r²SCAN predicts that the (1 0 0) Zr6Zn5Ga surface (Immm) (Zr6Zn5Ga-terminated, with Zr6Zn5Ga beneath) has an outer atoms move out from slab middle (Zr) of -0.02 Å, an outer atoms move out from slab middle (Zn) of 0.03 Å and an outer atoms move out from slab middle (Ga) of 0.23 Å.